First-principles data

Calculations on an ordered monolayer of the phosphonic acid C18H39O3P (R-PO(OH)2 → RPO3H* + H*, R = octadecyl, H* on a surface anion) on bare tetragonal SrTiO3(001), TiO2-ended (3-molecule cell, 4.95 molecules/nm²) with optB88-vdW on rev-vdW-DF2 geometries (remark: not checked against measurements) yield a grafting energy per molecule from the vapour onto the ungrafted surface (favourable when negative) of -4.63 eV. Calculations on the dissociation step AlH$_{2}$(N(CH$_{3}$)$_{3}$)(ad) → AlH$_{2}$(ad) + N(CH$_{3}$)$_{3}$(ad) on the Pt(111) slab with harmonic transition-state theory on rev-vdW-DF2 (remark: this method missed its lab check on barriers; a bond is so stretched that an adsorbate may be little more than its pieces; the path may rise further; only an estimate, as no saddle converged; further bonds break past the saddle) yield a log10 of the site-normalized backward rate constant in s⁻¹ at unit coverages, 300 °C of -15.4. With r²SCAN-D4/SMD//B3LYP-D4 with 12 explicit outer waters, we obtain for the aqueous half-reaction [VO2F(OH)]⁻ + H2O + H⁺ + e⁻ ⇌ [VOF(OH)2(H2O)]⁻ (remark: the method's mean absolute error on like measurements is 0.30 V) a standard redox potential (vs. SHE) of 0.12 V. With r²SCAN, we obtain for an Bi atom dissolved interstitially in amorphous TiSi (relaxed from the largest voids, site-averaged) (remark: a learned potential made the glass) a Q$_{B}$(Bi), relaxed site of -0.67 e, a volume enclosed by the zero-flux surfaces around Bi at its equilibrium site of 26.2 Å^3, a magnetic moment of Bi at rest of 0 μ_B and a shortest interatomic distance from Bi after relaxation of 2.72 Å.